Computed values

Q: What does DD-RSH-CAM give for Sr_{Pb} in rock-salt lead selenide?
A: The shortest Sr–Se separation, defect charge 0 is 3.07 Å and the distance of the Sr atom from the lattice site, charge 0 is 0.00 Å.

Q: What does hybrid DFT (HSE06) give for Sr_{Bi} in alpha-bismuth selenide?
A: The shortest Sr–Se separation, defect charge -1 is 3.03 Å and the distance of the Sr atom from the lattice site, charge -1 is 0.02 Å.